Compound  Symmetry  Functional  Result
CaLa₂PbO₆  R3̄  r²SCAN  E_form -2.85 eV per atom
Y₈Se₃  R3̄m  SevenNet-0 (machine-learned potential)  volume per atom 28.6 A^3/atom